1. Mg2CdCo4O7 (space group R3m): SOGGA (remark: doubtful: it includes the strain energy of another functional's geometry) ΔEf -1.17 eV atom⁻¹
2. Nb2CoNi3 (space group Cmmm): r2SCAN meta-GGA ΔEf -0.08 eV atom⁻¹
3. HfTiSn4Al6 (space group I-42m): r2SCAN+D3(BJ)-ATM ΔEf -0.14 eV atom⁻¹
4. ordered Mg0.5Hg0.5S (space group P3m1): AM05 ΔEf -0.72 eV atom⁻¹
5. Ga3Se3S (space group R-3m): GGA-PBEsol ΔEf -0.46 eV atom⁻¹
6. TaRe3S5Te3 (space group P3m1): SevenNet-l3i5 (machine-learned potential) (remark: doubtful: it includes the strain energy of another functional's geometry) ΔEf -0.30 eV atom⁻¹
7. Cr3Co (space group Pm-3n): r2SCAN meta-GGA ΔEf 0.29 eV atom⁻¹
8. LaMnAl6 (space group P4/mmm), spins ferromagnetic: MS-B86bl (remark: doubtful: it includes the strain energy of another functional's geometry) ΔEf -0.25 eV atom⁻¹
9. Sc2Pt6B (space group Fm-3m): DFT-LDA ΔEf -0.98 eV atom⁻¹
10. AgCuS2 (space group P2_1/c): r2SCAN meta-GGA ΔEf -0.14 eV atom⁻¹
11. BaScCoO6 (space group P312): BLYP (remark: doubtful: it includes the strain energy of another functional's geometry) ΔEf -1.84 eV atom⁻¹
12. MoPb2S4Se2 (space group P-3m1): rev-vdW-DF2 (remark: doubtful: it relaxed to a cell whose proportions differ from the given one's by over 8%) ΔEf -0.17 eV atom⁻¹
13. Ti5Ge3C (space group P6_3/mcm): GGA-PBEsol ΔEf -0.86 eV atom⁻¹
14. La6In2N (space group Fm-3m): AM05 (remark: doubtful: it includes the strain energy of another functional's geometry) ΔEf -0.58 eV atom⁻¹
15. Cs3BiO4 (space group Imm2): r2SCAN meta-GGA ΔEf -1.38 eV atom⁻¹
16. La2Al (space group Pnma): r2SCAN meta-GGA ΔEf -0.32 eV atom⁻¹